At the r2SCAN+D3(BJ) level, ZrSSe (C2/m) shows a calculated largest gap near EF of 0.905 eV and a calculated energy gap between occupied and unoccupied states of 0.905 eV. Experimentally, ZrSSe (P-3m1) has a band gap of 1.46 eV (single crystal, n-type, approximate).